TaTi5Sb2 (P-4m2, no. 115), uniaxially strained by -2% along [001] | DFT-PBEsol | average volume per atom 17.1 Å³/atom
KB6 (Pm-3m, no. 221) | DFT-PBEsol | average volume per atom 10.6 Å³/atom
MoH3F3 (R3m), at 4 GPa | HSE06+D3 | average volume per atom 8.0 Å³/atom
LaMg6Ca (P-6m2, no. 187) | PBEsol+U | average volume per atom 26.6 Å³/atom
AlAu2Zr (Fm-3m, no. 225) | PET-OMAD-S (machine-learned potential) | average volume per atom 17.7 Å³/atom
LaScPtCoZn4 (Amm2) | DFT-HSE06 | average volume per atom 18.3 Å³/atom
SnGeSTe (Pm, no. 6), uniaxially strained by +3% along [010] | r2SCAN+rVV10 | average volume per atom 26.7 Å³/atom
Np2Te5 (P4_2/nmc, no. 137) | PET-OMat-S (machine-learned potential) | average volume per atom 29.6 Å³/atom